First-principles data

1. intermetallic WPd2Pt3 (No. 65): r2SCAN imaginary part of the dielectric constant due to interband transitions at 0.5 eV 77, imaginary part of the dielectric constant due to interband transitions at 0.75 eV 67, imaginary part of the dielectric constant due to interband transitions at 1 eV 53, imaginary part of the dielectric constant due to interband transitions at 1.25 eV 44, imaginary part of the dielectric constant due to interband transitions at 1.5 eV 43, imaginary part of the dielectric constant due to interband transitions at 2 eV 45
2. Sr3AgPtO6 (strontium silver platinum oxide) (No. 167): r2SCAN elastic stiffness constant C11 179 GPa, elastic stiffness constant C12 77.6 GPa, elastic stiffness constant C13 68.1 GPa, elastic stiffness constant C33 213 GPa, elastic stiffness constant C44 50.3 GPa, elastic stiffness constant C14 -0.2 GPa
3. Zr4C2P (No. 63): r2SCAN number of electrons in occupied 4d states per Zr atom 3.0, number of electrons in occupied 2p states per C atom 3.3, occupied C 2p band center relative to the Fermi level -3.11 eV, number of electrons in occupied 3p states per P atom 3.8, occupied P 3p band center relative to the Fermi level -4.05 eV
4. intermetallic In2Ga17 (No. 166): r2SCAN Fermi-level DOS projected onto In 5s orbitals (per eV per In atom) 0.15, Fermi-level DOS projected onto In 5p orbitals (per eV per In atom) 0.23, Fermi-level DOS projected onto Ga 4s orbitals (per eV per Ga atom) 0.092, Fermi-level DOS projected onto Ga 4p orbitals (per eV per Ga atom) 0.28
5. K3HTe (No. 221): r2SCAN+rVV10 calculated SOC-corrected minimum direct gap 3.60 eV
6. intermetallic Ho4RhCd (No. 216): r2SCAN λ_dip (reflectance) 690 nm, minimum reflectance of the dip 49 %
7. GeTeBr (No. 12): r2SCAN+rVV10 energy above hull (E_hull) 37 meV atom⁻¹, E_coh per atom 2.96 eV/atom, volumetric mass density 4.93 g/cm3, formation energy E_f calculated with spin–orbit coupling (SOC) -0.273 eV/atom
8. FrV2SbO8 (No. 147): r2SCAN electric field gradient V_zz at Fr 7.20 ×10²¹ V/m², η_Q(Fr) 0.00, electric field gradient V_zz at V -1.99 ×10²¹ V/m², η_Q(V) 0.00, size of the V NMR quadrupolar coupling C_Q 2.50 MHz, highest NQR transition frequency for V 0.537 MHz
9. Fr2GeS3 (No. 12): r2SCAN+rVV10 shifted to the HSE06 gap photon energy at which the direct absorption coefficient reaches 1 μm⁻¹ 3.73 eV, calculated absorption onset energy minus bandgap 0.24 eV, photon energy at which the direct absorption coefficient reaches 10 μm⁻¹ 4.25 eV, 589 nm absorption coefficient due to k-conserving transitions 0.00 per μm, theoretical maximum power conversion efficiency of a 0.5 μm thick solar cell from direct absorption 0.5 %
10. MgAl2B28 (magnesium aluminum boride) (No. 8): r2SCAN bulk/shear modulus ratio 1.06, longitudinal speed of sound 12.8 km s⁻¹, transverse acoustic velocity 8.25 km s⁻¹, mean sound velocity v_m 9.05 km s⁻¹, Debye temperature 1359 K, minimal lattice thermal conductivity (k_min) 4.1 W/m·K
11. CsHgSbCl6 (No. 149): r2SCAN+rVV10 m_e* 1.40 mₑ
12. intermetallic Sr2Rh3Sn5 (No. 72): r2SCAN plasma frequency ω_p 2.43 eV, Fermi velocity v_F (rms) 3.02 ×10⁵ m/s, bulk resistivity × electron mean free path 27.4 ×10⁻¹⁶ Ω m², minimum plasma frequency 2.02 eV, largest principal value of ω_p 2.68 eV, ρ_0λ along the best axis 22.3 ×10⁻¹⁶ Ω m²
13. ordered Sc5Ge1.5Si1.5 (No. 189): r2SCAN number of electrons in occupied 3p states per Si atom 3.4, occupied Si 3p band center relative to the Fermi level -2.41 eV
14. Ag5Os2Cl12 (silver osmium chloride) (No. 2): r2SCAN+rVV10 Fermi-level DOS projected onto Ag 4d orbitals (per eV per Ag atom) 0.25, Fermi-level DOS projected onto Os 5d orbitals (per eV per Os atom) 0.94, Fermi-level DOS projected onto Cl 3p orbitals (per eV per Cl atom) 0.21
15. Zr3NbC2N2 (No. 166): r2SCAN modulus of rigidity (G) 180 GPa, Young's modulus E 440 GPa, Poisson ratio (ν) 0.22, volumetric mass density 7.18 g/cm3, bulk modulus (K) 263 GPa, universal anisotropy index A^U 0.13
16. V12MoSi3 (vanadium molybdenum silicide) (No. 47): r2SCAN modulus of rigidity (G) 89.4 GPa, Young's modulus E 234 GPa, Poisson ratio (ν) 0.31, volumetric mass density 6.29 g/cm3, bulk modulus (K) 206 GPa, universal anisotropy index A^U 0.02